zincblende InP (F4̄3m), Pᵢ, energetically preferred configuration in each charge state by DD-r2SCAN => lowest principal value of the force dipole tensor at defect charge q = +1, Fermi level at the top of the valence band (positive when it dilates the crystal) 3.8 eV, P2 (principal elastic dipole components ordered P1 ≤ P2 ≤ P3, positive = expansive), q = +1, EF = E_VBM 9.4 eV, most positive principal value of the elastic dipole tensor for charge state +1, Fermi level pinned at the VBM (positive for an expansive defect) 17.0 eV
the reaction CH2CHCHO* + O* → CH2CHCO* + OH* on Ru(0001) by RPBE//rev-vdW-DF2 => transition-state energy relative to the separately adsorbed reactants 1.51 eV